Calculated properties

V4O3F9 (space group P1) was studied in HSE06, where its calculated direct gap Eg^dir equals 3.07 eV.
VScMgO4 (space group C2/m) was studied in r2SCAN+U, where its volume equals 11.3 Å³ per atom.
Within r2SCAN, Ga4Au3Ca2Sb (space group P-4m2) is found to have a λ at the reflectance dip of 530 nm and a reflectivity at the bottom of the spectral dip of 54 %.
Within r2SCAN, Fe5Mn5Si6 (space group Amm2) is found to have a slope of ln(magnetic moment) vs. ln(volume) of 0.96 and a bulk modulus B of 159 GPa.